First-principles data

With PBE, we obtain for Ge1 Pb1 (F-43m, No. 216) a density of 6.939 g/cm³, a mean distance to the nearest neighbour of 2.791 Å, a lattice constant a of 6.446 Å and a mean distance from the Ge site to its 4 nearest neighbours of 2.791 Å.
With PBEsol, we obtain for Ge2 Pd1 Si2 Ti3 (Pm, No. 6) a density of 5.997 g/cm³, a mean distance to the nearest neighbour of 2.545 Å, a lattice constant a of 6.027 Å, a lattice constant b of 2.971 Å, a lattice constant c of 6.983 Å and a β of the conventional cell of 90.70 °.
Calculations on indium (C2/m, No. 12) with PBEsol yield a density of 7.430 g/cm³, a mean distance to the nearest neighbour of 3.041 Å, a lattice constant a of 3.270 Å, a lattice constant b of 5.440 Å, a lattice constant c of 3.041 Å and a β of the conventional cell of 108.4 °. Measurements on In (face-centred tetragonal, I4/mmm) find a density of 7.31 g/cm³ (293 K).
Calculations on sulfur (Pm-3m, No. 221) with PBEsol yield a density of 3.259 g/cm³, a mean distance to the nearest neighbour of 2.537 Å, a lattice constant a of 2.537 Å and a mean distance from the S site to its 6 nearest neighbours of 2.537 Å. Experimentally, S (rhombic α, Fddd) has a density of 2.07 g/cm³ (293 K).
Calculations on O3 Sc1 Ti1 (R3c, No. 161) with PBEsol yield a density of 4.314 g/cm³, a mean distance to the nearest neighbour of 1.999 Å, a lattice constant a of 5.194 Å, a lattice constant c of 13.92 Å and a mean distance from the Sc site to its 6 nearest neighbours of 2.124 Å.
With LDA, we obtain for As1 Ga1 In1 N1 (P3m1, No. 156) a density of 6.218 g/cm³, a mean distance to the nearest neighbour of 2.111 Å, a lattice constant a of 3.708 Å, a lattice constant c of 6.132 Å and a mean distance from the N site to its 4 nearest neighbours of 2.150 Å.
Calculations on calcium titanate (R-3, No. 148) with PBEsol yield a density of 3.767 g/cm³, a mean distance to the nearest neighbour of 1.960 Å, a lattice constant a of 5.273 Å, a lattice constant c of 14.93 Å and a mean distance from the Ca site to its 6 nearest neighbours of 2.339 Å. Measurements on CaTiO3 (perovskite, Pnma) find a density of 4 g/cm³ (approximate).
Calculations on Pb2HfZrO6 (P4/mmm) with PBE yield a density of 8.893 g/cm³, a mean distance to the nearest neighbour of 2.258 Å, a lattice constant a of 4.176 Å, a lattice constant c of 8.353 Å and a mean distance from the Pb site to its 12 nearest neighbours of 2.953 Å.
With PBEsol, we obtain for ordered Mg0.75Cd0.25F2 (C2/m, No. 12) a density of 3.894 g/cm³, a mean distance to the nearest neighbour of 2.009 Å, a lattice constant a of 9.396 Å, a lattice constant b of 6.370 Å, a lattice constant c of 4.807 Å and a β of the conventional cell of 90.72 °.
Calculations on indium nitride (P6_3/mmc, No. 194) with PBE yield a density of 7.939 g/cm³, a mean distance to the nearest neighbour of 2.381 Å, a lattice constant a of 3.301 Å, a lattice constant c of 5.712 Å and a shortest distance from In to another atom of 2.381 Å. Experimentally, InN (wurtzite, P63mc) has a density of 6.78 g/cm³.
Calculations on Co1 Fe1 Mn1 Pt1 (Pmmm, No. 47) with PBE yield a density of 11.34 g/cm³, a mean distance to the nearest neighbour of 2.590 Å, a lattice constant a of 3.216 Å, a lattice constant b of 4.059 Å, a lattice constant c of 4.092 Å and a mean distance from the Co site to its 12 nearest neighbours of 2.691 Å.
With PBEsol, we obtain for Ca1 Cu2 Ge1 Te4 (I-42m, No. 121) (under 4 GPa pressure) a density of 6.433 g/cm³, a mean distance to the nearest neighbour of 2.665 Å and a mean distance from the Ca site to its 4 nearest neighbours of 3.204 Å.
Calculations on Al1 I1 In1 P1 (P4mm, No. 99) with rev-vdW-DF2 yield a density of 4.586 g/cm³, a mean distance to the nearest neighbour of 2.795 Å, a lattice constant a of 3.602 Å, a lattice constant c of 8.361 Å and a mean distance from the Al site to its 5 nearest neighbours of 2.617 Å.
Calculations on Ga2 Hg2 Se3 Te1 (P3m1, No. 156) with PBE+D3(BJ) yield a density of 7.254 g/cm³, a mean distance to the nearest neighbour of 2.580 Å, a lattice constant a of 3.749 Å, a lattice constant c of 17.02 Å and a mean distance from the Hg site to its 4 nearest neighbours of 2.772 Å.
With PBE, we obtain for KLiZrN2 (P-4m2) a density of 3.070 g/cm³, a mean distance to the nearest neighbour of 2.263 Å, a lattice constant a of 3.798 Å, a lattice constant c of 6.199 Å and a mean distance from the Zr site to its 4 nearest neighbours of 2.104 Å.
Calculations on Co1 Mn1 Pt1 Ru1 (P4mm, No. 99) with PBE (remark: not the ground state) yield a density of 12.70 g/cm³, a mean distance to the nearest neighbour of 2.576 Å, a lattice constant a of 2.720 Å, a lattice constant c of 7.251 Å and a mean distance from the Ru site to its 13 nearest neighbours of 2.721 Å.
Calculations on C5 Ge2 Pb1 Si6 (R3m, No. 160) with rev-vdW-DF2 yield a density of 4.721 g/cm³, a mean distance to the nearest neighbour of 2.034 Å, a lattice constant a of 3.237 Å, a lattice constant c of 67.58 Å and a mean distance from the Pb site to its 4 nearest neighbours of 2.189 Å.
Calculations on iridium (Fd-3m, No. 227) with PBE yield a density of 20.42 g/cm³, a mean distance to the nearest neighbour of 2.697 Å, a lattice constant a of 7.212 Å and a mean distance from the Ir site to its first shell of neighbours of 2.820 Å. As measured, Ir (fcc, Fm-3m) has a density of 22.42 g/cm³ (293 K).
Calculations on CsOs2O6 (Fd-3m) (+1% uniaxial strain along [001]) with PBE yield a density of 7.420 g/cm³, a mean distance to the nearest neighbour of 2.073 Å, a shortest distance from Cs to its first shell of neighbours of 3.191 Å, a longest distance from Cs to its first shell of neighbours of 3.232 Å and a mean transverse strain of -0.274 %.
With PBE, we obtain for Ag6 In1 Sn1 (Pmm2, No. 25) a density of 9.222 g/cm³, a mean distance to the nearest neighbour of 2.940 Å, a lattice constant a of 3.090 Å, a lattice constant b of 9.540 Å and a mean distance from the Ag site to its 12 nearest neighbours of 3.027 Å.
Calculations on ZnLaScO4 (I4mm) with PBEsol yield a density of 5.953 g/cm³, a mean distance to the nearest neighbour of 1.973 Å, a lattice constant a of 3.844 Å, a lattice constant c of 11.83 Å and a mean distance from the Zn site to its 5 nearest neighbours of 1.938 Å.
Calculations on Ba1 O6 Sr1 Ti1 Zr1 (P4/nmm, No. 129) with r2SCAN yield a density of 5.708 g/cm³, a mean distance to the nearest neighbour of 2.151 Å, a lattice constant a of 5.742 Å and a lattice constant c of 8.119 Å.
With PBE, we obtain for ordered GaSb0.25As0.75 (P-43m, No. 215) (remark: doubtful) a density of 5.096 g/cm³.
Calculations on silver selenide (Fm-3m, No. 225) with PBE yield a density of 7.310 g/cm³, a mean distance to the nearest neighbour of 2.791 Å, a lattice constant a of 6.446 Å and a mean distance from the Se site to its 8 nearest neighbours of 2.791 Å. Experimentally, Ag2Se (P212121) has a density of 8 g/cm³.